Calculations on MgCu4Sn-type LaMgNi4 with linear response in LDA yield a maximum Stoner factor of 0.75.